DFT results

* orthorhombic Sn₂Te₃ (Pnma): r²SCAN+rVV10 formation energy from the elements -0.2 eV atom⁻¹
* hexagonal MgNi (P6₃/mmc): r²SCAN formation energy from the elements -0.1 eV atom⁻¹
* tetragonal YMgPd₂ (P4/mmm): r²SCAN formation energy from the elements -0.8 eV atom⁻¹
* orthorhombic MgRh₂Ir (Imm2): r²SCAN formation energy from the elements -0.3 eV atom⁻¹
* triclinic C₁₂H₁₂Dy₂N₂O₁₆ (P-1): r²SCAN+rVV10 formation energy from the elements -1.2 eV atom⁻¹
* monoclinic K₃NpF₆ (P2₁/c): r²SCAN formation energy from the elements -3.4 eV atom⁻¹
* orthorhombic Cs₂AgVSe₄ (Fddd): r²SCAN+rVV10 formation energy from the elements -1.1 eV atom⁻¹
* tetragonal NiPt₅P (P4/mmm): r²SCAN formation energy from the elements -0.2 eV atom⁻¹